Task: estimate the r2SCAN result for the vanadium chromium germanide V3Cr3Ge2 (R32) ((0001) plane strained biaxially by +1.6%, remaining dimensions unchanged).
Answer: average DOS within approximately ±0.2 eV of the Fermi level 0.501 states/eV per atom, strain energy per atom 9.902 meV/atom and mean in-plane stress σ_∥ (positive = tensile) 7.917 GPa

Task: estimate the r²SCAN+D3(BJ) result for the niobium molybdenum sulfide NbMoS4 (P2/m).
Answer: ΔH_f -1.0 eV per atom

Q: What does rev-vdW-DF2 give for the lanthanum tantalum oxide LaTaO4 (Pbca) (+2.4% (001) biaxial strain)?
A: The hole effective mass m_h* harmonically averaged over directions is 1.582 m_0.

Task: estimate the PBEsol result for the europium cobalt phosphide EuCo4P3 (P4/mmm) (-1% (001) biaxial strain).
Answer: theoretical E_gap 0.0 eV

Task: estimate the DD-r²SCANH result for pyrochlore Sn2Bi2O7 (Fd-3m) (+2% (110) biaxial strain).
Answer: theoretical E_gap 4.2 eV
In the lab, unstrained Sn2Bi2O7 (phase not stated) shows an optical gap of 2.79 eV (powder, direct-transition Tauc plot, UV-vis diffuse reflectance).

Task: estimate the HSE06 result for Ta4NbV3Fe4 intermetallic (P2/m).
Answer: average DOS within approximately ±0.4 eV of the Fermi level 0.584 states/eV per atom

Q: What does r²SCAN+rVV10 give for I-WCu2S4?
A: The bulk modulus B is 32 GPa.

Task: estimate the PBEsol result for the lanthanum manganese ruthenium phosphide LaMnRuP2 (I-4m2).
Answer: average DOS within approximately ±0.4 eV of the Fermi level 0.653 states/eV per atom

Q: What does optB88-vdW give for Fe4Co5 intermetallic (I4/mmm)?
A: The theoretical E_gap is 0.0 eV.

Q: What does HLE16 give for Ga2B2N3As (Imm2)?
A: The theoretical E_gap is 2.1 eV.

Task: estimate the LDA result for SrLi2GeSe4 (I-42m) (P = 0.5 GPa).
Answer: conduction-band effective mass 0.34 m_0

Q: What does PBEsol give for Na4AlGa3O8 (P1) (on the lattice of Cu4AlGa3O8) (remark: doubtful)?
A: The hole effective mass m_h* harmonically averaged over directions is 4.450 m_0.

Task: estimate the r2SCAN result for the magnesium lutetium oxide Mg2Lu2O5 (P63/mmc).
Answer: conduction-band effective mass 0.41 m_0

Task: estimate the OFR2 result for the vanadium manganese germanide VMn2Ge (P4/mmm) (-1.2% (100) biaxial strain).
Answer: net magnetic moment μ 0.2 μB/atom

Task: estimate the SCAN+rVV10 result for the yttrium titanium bromide YTiBr6 (Fm-3m).
Answer: average DOS within approximately ±0.2 eV of the Fermi level 0.757 states/eV per atom, near-E_F spin polarization 100 % and maximum local spin moment 0.913 μB

Q: What does RPA@r²SCAN give for Na2BrI (R-3m) (P2/m order with 50% unlike pairs)?
A: The energy relative to the ordered R-3m structure is -2.146 meV/atom.